Simulation summary

AlP (space group F-43m) doped with Te to 1.5×10²¹ cm⁻³ (6.25% substitution of P), neutral dopants arranged periodically, fixed undoped r2SCAN cell, without spin-orbit interaction
functional: HSE06 on r2SCAN geometries
remark: not checked against measurements
Fermi level above the conduction band edge (undoped host with as many electrons in rigid bands): 0.534 eV
density of states at the Fermi level (undoped host with as many electrons in rigid bands): 5.2e+21 per eV per cm³

Sn-substituted BAs (F-43m, 1.56% Sn occupancy on the B site, 5.7×10²⁰ cm⁻³), neutral dopants arranged periodically, fixed undoped r2SCAN cell, without spin-orbit interaction
functional: TASK on r2SCAN geometries
remark: not checked against measurements
Fermi level above the conduction band edge (undoped host with as many electrons in jellium): 0.205 eV

Ce_Mg-doped MgZnO2 (Pmc21) at 12.5% site fraction, 2.6×10²¹ Ce/cm³, ordered alloy phase, periodic dopants in the neutral charge state, undoped r2SCAN lattice vectors, spin-orbit effects omitted
functional: LAK on r2SCAN geometries
remark: not checked against measurements; the Fermi level is uncertain
Fermi level above the conduction band edge: 1.371 eV

ZnSe (F-43m) with Br on 3.12% of the Se sites (6.9×10²⁰ cm⁻³), periodic array of neutral dopants, at the undoped r2SCAN lattice, no spin-orbit coupling
functional: r2SCAN
remark: not checked against measurements
Fermi level above the conduction band edge (undoped host with as many electrons in rigid bands): 1.164 eV
density of states at the Fermi level (undoped host with as many electrons in rigid bands): 1.9e+21 per eV per cm³

cubic ZnS (F-43m) with a 6.25% Al fraction on the Zn sublattice (1.6×10²¹ cm⁻³), neutral dopants arranged periodically, fixed undoped r2SCAN cell, without spin-orbit interaction
functional: TASK on r2SCAN geometries
remark: not checked against measurements; the sampled k-points may miss some valleys
Fermi level above the conduction band edge (undoped host with as many electrons in jellium): 0.990 eV

Zn2SnO4 (P4122) with F replacing 3.12% of the O atoms, i.e. 1.5×10²¹ F atoms per cm³, supercell with periodic neutral dopants, first shell 3 Zn and 1 Sn, lattice vectors of the undoped host (r2SCAN), local symmetry 1, scalar-relativistic (no SOC)
functional: HSE06 on r2SCAN geometries
remark: not checked against measurements; another form is close in energy, and other methods may prefer it
Fermi level above the conduction band edge (undoped host with as many electrons in jellium): 1.439 eV

Si-substituted GaP (F-43m, 3.12% Si occupancy on the Ga site, 7.7×10²⁰ cm⁻³), neutral dopants arranged periodically, fixed undoped r2SCAN cell, without spin-orbit interaction
functional: HSE06 on r2SCAN geometries
remark: not checked against measurements
Fermi level above the conduction band edge (undoped host with as many electrons in rigid bands): 0.228 eV
density of states at the Fermi level (undoped host with as many electrons in rigid bands): 5.3e+21 per eV per cm³

AlAs (space group F-43m) doped with Si to 1.4×10²¹ cm⁻³ (6.25% substitution of Al), neutral dopants arranged periodically, fixed undoped r2SCAN cell, without spin-orbit interaction
functional: TASK on r2SCAN geometries
remark: not checked against measurements; the Fermi level is uncertain
Fermi level above the conduction band edge: 0.428 eV

α-Ga2O3 (R-3c) with 1.04 at.% of the O sublattice occupied by H (6.5×10^20 cm^-3), neutral dopants arranged periodically, fixed undoped r2SCAN cell, without spin-orbit interaction
functional: TASK on r2SCAN geometries
remark: not checked against measurements
Fermi level above the conduction band edge (undoped host with as many electrons in jellium): 0.825 eV

α-Ga2O3 (R-3c) doped with Sn on 3.12% of the Ga sites (1.3×10²¹ cm⁻³), neutral dopants arranged periodically, fixed undoped r2SCAN cell, without spin-orbit interaction
functional: TASK on r2SCAN geometries
remark: not checked against measurements
Fermi level above the conduction band edge (undoped host with as many electrons in rigid bands): 1.208 eV
density of states at the Fermi level (undoped host with as many electrons in rigid bands): 2e+21 per eV per cm³

BP (space group F-43m) doped with Se to 1.3×10²¹ cm⁻³ (3.12% substitution of P), neutral dopants arranged periodically, fixed undoped r2SCAN cell, without spin-orbit interaction
functional: r2SCAN
remark: not checked against measurements
Fermi level above the conduction band edge (undoped host with as many electrons in jellium): 0.305 eV

2H-MoS2 (P63/mmc) substitutionally doped with rhenium to 7.7×10²⁰ cm⁻³ (4.17% of the molybdenum sites), layered bulk, neutral dopants in a periodic supercell, undoped r2SCAN+rVV10 lattice parameters, without SOC
functional: LAK on r2SCAN+rVV10 geometries
remark: not checked against measurements; the sampled k-points may miss some valleys
Fermi level above the conduction band edge (undoped host with as many electrons in jellium): 0.092 eV